Crystal & Case & Functional & Remark & Result \\
\hline
Si-Si + Cl complex at a regular bond near the Si$_4$O$_5$N$_2$/Si(001) interface & 1.0 Å into the Si from interface 1 & DFT-r2SCAN & one site in one model; one charge is only metastable; the passivant doesn't stay bonded at the defect; the defect moves or rebonds away from this site; its rebonding leaves an atom further out short of a bond; the same calculation in HSE06 missed its lab check & trap energy E$_T$ − E$_V$ for the 0/-1 transition, referenced to the Si valence band -0.01 eV \\
O vacancy near the interface of HfO$_2$/SiO$_2$ on Si(110) & 0.2 Å into the amorphous SiO2 from interface 1, the upper (110) face of Si against SiO2, at a site bonded to 2 Si & DFT-HSE06 & one site in one model; one charge is only metastable; not converged with the cell's size; this method missed its lab check & trap energy E$_T$ − E$_V$ for the +2/0 transition, referenced to the Si valence band -1.12 eV; E$_c$ − E(+2/0), Si 2.25 eV; ε(+2/0) − E$_{VBM}$, a-SiO$_2$ 2.42 eV; trap depth below the conduction band of amorphous SiO$_2$, +2/0 transition 5.05 eV; ε(+2/0) − E$_{VBM}$, a-HfO$_2$ 1.73 eV; trap depth below the conduction band of amorphous HfO$_2$, +2/0 transition 3.83 eV \\
regular Si-Si bond with added H and OH near the interface of SiO2 on Si(001) (model 3) & 1.6 Å into the Si from interface 1 & HISS & one site in one model; a metastable level in HSE06; a lower structure may be missing; its rebonding leaves an atom further out short of a bond; its depth differs with its charge; the same calculation in HSE06 missed its lab check & trap energy E$_T$ − E$_V$ for the +2/+1 transition, referenced to the Si valence band 0.46 eV \\
H interstitial close to the Si(111)/Si$_3$N$_4$ interface & 0.6 Å into the amorphous Si3N4 from interface 1, bonded to 1 N at charge +1, bonded to 1 Si at charge -1 & DFT-r2SCAN & one site in one model; one charge is only metastable; its rebonding leaves an atom further out short of a bond; its depth differs with its charge; the same calculation in HSE06 missed its lab check & trap energy E$_T$ − E$_V$ for the +1/0 transition, referenced to the Si valence band 2.92 eV \\